Calculated properties

## substitutional F at the O site in low-density amorphous InGaZnO4 (ρ = 5.24 g/cm³), at an O site originally bonded to Ga at 1.80 Å, Ga at 1.87 Å, Zn at 1.95 Å
DD-PBE0 results
remark: a learned potential made the glass; not checked against measurements; one site in one model; may include the glass's own relaxation
Fermi level, counted upwards from the conduction band minimum, at which the ion takes two electrons and parts into a neutral O vacancy and a distant ion (charge +1): -0.14 eV